When a C atom (in C6H19N2Si, which has no bond to the surface; bonded to 3 H and Si; C-Si 1.85 Å) of reacted SiMe2(NMe2)2 (turned into C6H19N2Si (with H from the slab, with no bond to the surface)) on hydroxylated anatase TiO<sub>2</sub>(001) at a terminal OH coverage of 4.7 nm⁻² (θ = 0.78 nm⁻²) is calculated with PBEsol ΔSCF on r²SCAN+rVV10 geometries (remark: not checked against measurements; the real surface's full reconstruction is left out; other products may be lower), the ΔBE(C 1s) relative to C bonded to 3 H and 1 Si in Me2Si(NMe2)2(g) is 0.82 eV.

We ran ωB97M-V/SMD//B3LYP-D4 with 12 explicit outer waters on the displacement of 3 H<sub>2</sub>O from aqueous [Co(H<sub>2</sub>O)<sub>6</sub>]²⁺ by C<sub>6</sub>H<sub>5</sub>O<sub>7</sub>³⁻ to form [Co(C<sub>6</sub>H<sub>5</sub>O<sub>7</sub>)(H<sub>2</sub>O)<sub>3</sub>]⁻ (ligand, in any protonation state: citrate) (remark: this method missed its lab check; the method's mean absolute error on like measurements is 1.8 log units) and found that its log10 of the association constant at 25 °C is 11.1 and its ΔG° of reaction at 25 °C is -63.6 kJ/mol.

We ran RPBE on a single Ru adatom on Mo(110) with Bi in a quarter of its top layer (remark: the same calculation in r2SCAN+rVV10 missed its lab check on metal adatoms; the adatom is metastable, as it's lower once it enters or rearranges the surface; the adatom is partly embedded, or the surface buckles under it; the added element's arrangement is assumed) and found that its energy of adsorption from the free atom (negative for stable adsorption) is -4.721 eV.

When the reaction Si-N + HF → Si-F + H-N of one molecule with one Si-N bond in amorphous SiOCN network in which 11% of the atoms are hydrogen (simulation cell Si<sub>40</sub>O<sub>40</sub>N<sub>18</sub>C<sub>10</sub>H<sub>14</sub>) (cleavage of one 1.73 Å bond selected for a low-lying TS, attacked Si coordinated to 3 O and 1 N, departing N to 1 H and 2 Si at 116° and 116° relative to the cleaved bond) is calculated with transition-state theory on r²SCAN+rVV10 (remark: not checked against measurements; the glass is a bond-switching model; may be several orders of magnitude too high; the highest of 2 saddles; no tunnelling or back reaction), the log10(k/s⁻¹) at 25 °C, with the molecule already next to the bond is 0.2 and the decadic logarithm of the rate in s⁻¹, normalised per bond, with the dissolved molecules in equilibrium with 1 bar of gas at 25 °C is 0.2.